Calculated properties

α-Al2O3 (space group R-3c), Y on Al's site next to interstitial O, in its lowest form at each charge | r²SCAN (remark: the supercell may bias an open shell's anisotropy; not checked against measurements) | minimum principal component of the elastic dipole tensor, charge state +2, Fermi level at the valence band maximum (positive for expansion) 31.2 eV | median eigenvalue of Pij for q = +2 and EF = Ev (positive = lattice expansion) 36.9 eV | most positive principal value of the elastic dipole tensor for charge state +2, Fermi level pinned at the VBM (positive for an expansive defect) 49.0 eV
uncovered (110) surface of SnO₂ in the rutile structure, ligand transfer O* + NbF5 → O-NbF4* + F*, which hands F to a top Sn atom (originally bonded to 5 O), periodic surface cell, 1.29 nm² in area | rev-vdW-DF2//r²SCAN+rVV10 (remark: not checked against measurements; sensitive to the slab's thickness; the ligand ends on another atom; the saddle may be that of another motion) | energy barrier from the adsorbed state 0.18 eV | energy of the TS referenced to the separated reactants -1.69 eV | reverse activation barrier, Ea,rev 0.56 eV | overall energy barrier (largest energy rise from any state to any later state) 0.18 eV
Ta(NMe2)5 adsorbed on bare Pd(111), coverage 0.95 per nm², intact | rev-vdW-DF2 (remark: partly dissociated, with a bond stretched by over 18%) | shortest bond from adsorbate Ta to surface Pd 2.85 Å
AB-type thermal ALD of MoSi₂ on silicon-terminated hexagonal MoSi₂(101̄1) (A = MoO₂Br₂, B = Si₂H₆), doses: 10 Pa for 2 s then 100 Pa for 10 s, with 5 s purges | a mean-field microkinetic model on optB88-vdW//rev-vdW-DF2 (worse than guessing on published processes) (remark: this model missed its lab check; some by-products' volatility is assumed; saturation is unsure, as dense layers rebuild the surface; no growth of MoSi2, with solid SiO2 favoured; that may be false, as this functional puts deposition too far uphill) | net Mo growth per cycle at 200 °C 0.0074 atoms/nm² | net Si growth per cycle at 200 °C 0.015 atoms/nm² | net Mo growth per cycle at 300 °C 0.00 atoms/nm² | net Si growth per cycle at 300 °C 0.00 atoms/nm² | net Mo growth per cycle at 400 °C 0.00 atoms/nm² | net Si growth per cycle at 400 °C 0.00 atoms/nm²
α-quartz GeO₂, substitutional Mg on the Ge site, spin moment 4 μB at q = +2, 3 μB at q = +1, metastable structure at q = +2 and +1 | HSE06 (remark: the same atoms are lower as another defect) | (2+/+) CTL above the VBM 0.55 eV | (2+/+) CTL below the CBM 5.03 eV
RuAl(110) at a terrace Cl density of 4.0 per nm², etch step *RuCl3 + *Cl → RuCl4(g) (the Ru is an adatom, and takes Cl from the terrace), periodic surface cell, 1.00 nm² in area | rev-vdW-DF2//r²SCAN+rVV10 (remark: not checked against measurements; a structure isn't fully relaxed; its electronic state is in doubt; r2SCAN+rVV10's magnetism here may be an artefact; the open-shell product is less sure) | reaction energy including product desorption 5.47 eV | E_des of the gaseous product 5.97 eV
4H-SiC, substitutional Cl on the C site neighboring substitutional Ti on the Si site, 4H polytype, q = +2, S = 1/2, kk configuration on C and Si sites, near-Cs symmetry | HSE06 | net unpaired spin on all carbon atoms combined 0.11 electrons | net unpaired spin on all chlorine atoms combined 0.03 electrons | net unpaired spin on all silicon atoms combined 0.10 electrons | net unpaired spin on all titanium atoms combined 0.75 electrons
single O adatom on clean TiC(100) | RPBE (remark: the same calculation in r2SCAN+rVV10 missed its lab check on barriers) | adatom migration barrier for hopping in the most favourable direction 1.372 eV